Calculated properties

formula; symmetry; case; theory; remark; result
bare Cu(111); -; "reaction SiH2* → SiH* + H* (further dissociation; following SiH4 → SiH3* + H* and then SiH3* → SiH2* + H*; the grafted Si is bonded to three Cu of the surface), 0.88 nm² cell"; r²SCAN+rVV10; -; "net Bader charge of the reacting Cu atom at the saddle point -0.06 e; net Bader charge of the reacting Si atom at the saddle point 1.04 e; net Bader charge of the reacting H atom at the saddle point -0.31 e"
amorphous Ga-Zn oxide (Ga:Zn = 2:1); -; "O atom (bonded to 2 Ga and 1 Zn; 3.92 Å from the defect) at interstitial H (charge -1; as H on metal; nearest metals Zn at 1.7 Å, Zn at 1.7 Å, Ga at 2.5 Å, Ga at 3.1 Å and Ga at 3.3 Å)"; DFT-r2SCAN; "such values missed their lab check; a learned potential made the glass; usually not the lowest form at this charge; includes a lasting rearrangement of the glass"; "¹⁷O QCC (C_Q) 5.57 MHz; electric-field-gradient (EFG) asymmetry η 0.32"
rutile TiO2; P42/mnm; Cr_Ti, total spin moment of 0 μB in the +2 charge state and 1 μB in the +1 charge state; HISS; "a lower electronic state was found; depends on the cell's size; the host also self-traps holes; such values missed their lab check"; vertical photoionisation energy for hole release from charge state +2 1.66 eV
adsorbate-free Al(111) surface; -; ordered monolayer of the carboxylic acid C7H6O2 (R-COOH → RCOO* + ½ H2, R = phenyl), 4.84 molecules per square nanometre, with 2 in the computational cell; r²SCAN+rVV10 on rev-vdW-DF2 geometries; "not checked against measurements; a thicker slab binds a little more weakly"; energy change per molecule on reaction of the gas with the uncoated surface (negative if energy is released) -2.20 eV
gaseous SiMe3(StBu); -; name: (tert-butanethiolato)trimethylsilane; binary-encounter-Bethe (BEB) theory on G0W0 levels//ωB97X-D3(BJ); this method missed its lab check; peak electron-impact TICS 29.3 Å²
single H trapped at an O vacancy in amorphous In–W–O with an In:W cation ratio of 14:1; -; -; HSE06 (relaxed in HSE06); "a learned potential made the glass; not checked against measurements; the RPA puts such levels lower in energy; single trapped electrons weren't searched, and may be lower in hybrids; some of its traps are shallow in r2SCAN, and may ionise in a larger cell; leaves out sites that trap nothing; at some sites another trap is over 1 eV lower"; "site-to-site standard deviation of the +1/-1 thermodynamic transition level 0.31 eV; standard deviation of the (+1/-1) charge transition level over sites, after any downhill hop in each charge state 0.24 eV"
MoO2I2 on O-precovered Mo(321) (10.8 O/nm²); -; surface cell area 1.11 nm²; RPBE//rev-vdW-DF2; "the same calculation in rev-vdW-DF2 missed its lab check on clean surfaces; the layer rearranges into a higher form than its reference, and a lower one may exist; it may split as it lands"; "adsorption energy E_ads (negative = bound) -1.06 eV; shift in adsorption energy vs. the clean surface (positive if weaker) 3.75 eV"
amorphous ternary oxide containing indium and gallium in a mole ratio of 2 to 1; -; "O atom (neighbours Ga at 1.83 Å (which has 3 O), Ga at 1.95 Å (5 O), In at 2.23 Å (6 O); 2.86 Å from the defect) at an O vacancy (charge +1; the missing O was bonded to 2 In and 1 Ga; nearest metals Ga at 1.8 Å, In at 2.1 Å, In at 2.3 Å, In at 3.2 Å and Ga at 3.3 Å)"; DFT-r2SCAN; "not checked against measurements; a learned potential made the glass; the structure isn't a minimum in HSE06; it may ionize in a larger cell; this form is never the stable one in HSE06"; "isotropic ¹⁷O hyperfine constant a_iso -63.6 MHz; principal ¹⁷O hyperfine coupling constant of smallest magnitude -53.0 MHz; intermediate-magnitude principal value of the ¹⁷O hyperfine tensor -53.3 MHz; principal ¹⁷O HFCC (largest in magnitude) -84.4 MHz"
monoclinic HfO2; P21/c; Ir_i, charge 0, spin 1/2, about C1 symmetry, nucleus: Hf with 7 O at 2.09 to 2.27 Å and 1 Ir at 2.55 Å, 2.55 Å from the atom with the most spin; PBEsol on HSE06 geometries; this charge is never the stable one; spin density integrated over the atom's Voronoi cell 0.064 electrons
an O vacancy near the interface of orthorhombic Hf0.5Zr0.5O2(100) on amorphous Al2O3; -; 2.9 Å into the amorphous Al2O3 from interface 2, at a site bonded to 3 Al, Fermi level at the VBM of orthorhombic Hf0.5Zr0.5O2, against O2 molecules; DFT-HSE06; "one site in one model; a lower structure may be missing; not checked against measurements"; formation energy, charge state +2 -3.74 eV
wurtzite AlN; P63mc; Na_Al, total spin moment of 2 μB in the +2 charge state and 3 μB in the +1 charge state; HISS; "the spin is unsure; may be a broken-symmetry spin state"; "mass-weighted displacement ΔQ between charge states +2 and +1 1.16 amu^½ Å; largest single-atom relaxation between charge states +2 and +1 0.11 Å"
one excess Ni atom in organosilicate low-k dielectric (SiCOH) with 1/4 of bridges as CH2; -; electron chemical potential at midgap; DFT-r2SCAN; "not checked against measurements; the glass is a bond-switching model"; preferred charge state 0.00 e
amorphous-phase Al2O3, θ(F) = 7.2 nm⁻²; -; ligand transfer F* + SiCl(CH3)3 → Cl* + SiF(CH3)3, which hands Cl to a top Al atom (originally bonded to 2 O and 2 F), 1.11 nm² surface cell; ωB97M-V//r²SCAN+rVV10; "r2SCAN+rVV10 missed its lab check on barriers; one patch of a glass that a learned potential made; the barrier may be largely the molecule's release from another site; the surface is metastable, as it has a lower form"; "barrier height measured from the adsorbed state 0.99 eV; ETS − E_separated reactants 0.12 eV; backward barrier from the adsorbed product state 0.75 eV"
amorphous indium gallium zinc oxide with an atomic ratio of In:Ga:Zn = 2:1:1; -; "H atom (neighbours In at 1.77 Å (which has 4 O), In at 2.30 Å (4 O); nearest O at 2.49 and 2.51 Å) at an O vacancy with one H 2.6 Å away (charge -1; as H on metal; the missing O was bonded to 2 In and 2 Zn; the metals nearest to the vacant site are Zn at 1.6 Å, In at 1.9 Å, In at 2.1 Å, Zn at 2.5 Å and Zn at 3.5 Å)"; HSE06 on r²SCAN geometries; "such values missed their lab check, which had only other elements; a learned potential made the glass; metals trap two of the electrons, and in HSE06 such forms are almost never as stable as charge +1"; "²H NMR quadrupolar coupling parameter C_Q 0.064 MHz; electric-field-gradient (EFG) asymmetry η 0.06"
H/GaAs(110) with 5.9 H atoms nm⁻² adsorbed on the originally clean surface; -; removal of one surface atom as GaH3(g), 1.35 nm² surface cell; RPBE//r²SCAN+rVV10; "not checked against measurements; an upper bound"; lowest-energy removal cost among the sites examined, any ligands taken off the surface 2.55 eV
hexagonal La2O3; P-3m1; Co on La's site, charge +2, spin 3, about Cs symmetry, nucleus: O with 5 La at 2.67 to 2.81 Å and 4 O at 2.96 to 2.98 Å, 3.35 Å from the atom with the most spin; DD-PBE0 on HSE06 geometries; a lower, rearranged state exists; "a_iso(¹⁷O) -6.32 MHz; anisotropic ¹⁷O hyperfine coupling constant b (A∥ = a + 2b) -21.2 MHz; ¹⁷O NQCC -15.8 MHz; spin density integrated over the atom's Voronoi cell 0.885 electrons"